triclinic Pt3Ge2Si2 (P-1, #2), Ga_Ge, 1 of 10 replaced / PET-MAD-S 1.6 (machine-learned potential) / substitution energy -0.3 eV
cubic Ni4CuSe8 (nickel copper selenide) (F-43m, #216), (001) facet, 4.9 Å thick film / PBEsol+DMFT / largest long-lived d-shell local moment in the paramagnetic state 0.072 μ_B / highest instantaneous on-site magnetic moment of the d electrons 1.089 μ_B / quasiparticle mass enhancement 1.165
rhombohedral GaAl5PAs5 (R3, #146), V_As^0 (site 1 of 3), 24-site supercell / vdW-DF2 (remark: doubtful) / net μ_spin per cell 0.204 μ_B / largest on-site spin moment 0.014 μ_B
orthorhombic Pd3Au4 intermetallic (Immm, #71), (010) facet, 5.9 Å thick film / optB88-vdW / average DOS within approximately ±0.2 eV of the Fermi level 0.821 states/eV per atom